compound & space group & functional & remark & result \\
\hline
CrHf3N7Nb3 & Cm & PBE & - & theoretical band gap 0.00 eV \\
CdHgZnSe3 & P3m1 & HSE06 & - & theoretical band gap 0.97 eV \\
As2Ga3Sb & I-4m2 & PBE & without LO-TO splitting & top optical phonon 243 cm⁻¹ \\
CrSSeZn & Cm & PBEsol & not the ground state & net moment 0.00 μB per atom \\